Sc3As2Se (Immm, orthorhombic) | DFT-r2SCAN | formation energy: -1.73 eV per atom
Zr3Sc5La2C2N8 (Cm, monoclinic) | DFT-r2SCAN | formation energy: -1.69 eV per atom
InGeSiAs (Cc, monoclinic) | DFT-r2SCAN | calculated band gap: 0.50 eV
Ag2GeTe2S (Cmc2_1, orthorhombic) | HSE06+D3 | formation energy: -0.09 eV per atom
ScIn7O12 (C2/c) | DFT-r2SCAN | volume: 13.0 Å³ per atom
BaPdIn2 (Cmcm), (130) surface | DFT-r2SCAN | work function: 3.36 eV
rock-salt calcium polonide, H_{i} | r2SCAN, against HSE06's band edges | defect's donor level, below the conduction-band bottom: 1.27 eV | defect's acceptor level, above the valence-band top: 0.85 eV | defect's deepest level, from the nearer band edge: 0.85 eV | formation energy of interstitial H⁺ at the valence-band top: 1.35 eV
Y4SrSi3O13 (P6_3, hexagonal), (10-12)-oriented surface | DFT-r2SCAN | surface energy: 1.20 J/m²
Ga2Fe3Cu3Te8 (P-4, tetragonal) | DFT-r2SCAN (remark: the magnetic order is undecided) | magnetic moment: 0.00 μB per atom
PrNaTe2 (I4/mcm, tetragonal), (100)-oriented surface | band alignment in G0W0 (on r2SCAN's bands) (remark: the crystal distorts in a learned potential; 4f levels left out) | ionisation energy by G0W0: 6.01 eV | electron affinity by G0W0 at the most stable face: 5.37 eV
cobalt diantimonide (P2_1/c, monoclinic), (001)-oriented surface | DFT-r2SCAN | surface energy: 0.81 J/m²
LaBiNiGeO6 (R3) | r2SCAN+U | calculated least direct gap: 3.63 eV